Computed values

Formula; Symmetry; Method; Remark; Electron band mass [m_0]
Pb3SnSeS3; Cm, no. 8; r2SCAN; doubtful: the cells may differ in a second way, such as a distortion that only some of them made, so their differences needn't come from the stated change; 0.17
CaInICl2; Cmc2_1, no. 36; vdW-DF-cx; doubtful; 2.96
Rb2InBiIBr5; P1, no. 1; r2SCAN; -; 0.34
CsNO2; Imm2; PBEsol; doubtful; 3.83
Mg3Pb2HgS6; P3m1; PBEsol; -; 0.26
AlPSiSe; P3m1; SCAN+rVV10; -; 0.48
LiIrAs2O6; R3; LDA; doubtful: it relaxed to a cell whose proportions differ from the given one's by over 8%; 0.86
potassium hexafluoroaurate; R-3, no. 148; LDA; doubtful; 5.56
Sr6SeSTe4; C2/m, no. 12; PBEsol; doubtful; 0.35
Rb2TeBr4I2; C2/m, no. 12; LDA; -; 0.44
ordered Cd0.125Zn0.875S0.75Se0.25; P3m1, no. 156; r2SCAN; -; 0.19
hafnium molybdate; P-3m1, no. 164; PBEsol; -; 0.84
CsAlH2; Cmcm, no. 63; PBEsol; -; 0.29
CaBiSbF8; Cm, no. 8; r²SCAN+D3(BJ); doubtful; 1.60
CsAgSiF6; P312, no. 149; r2SCAN; -; 0.68
ordered FeAl1.5Ga0.5; C2, no. 5; r2SCAN; doubtful; 3.18